Computed values

When a neutral oxygen vacancy (site 1 of 2) in KNaWO2F4 [P4/nmm] (36-atom cell, from the pure elements) is calculated with GGA-PBEsol, the E_form is 3.89 eV.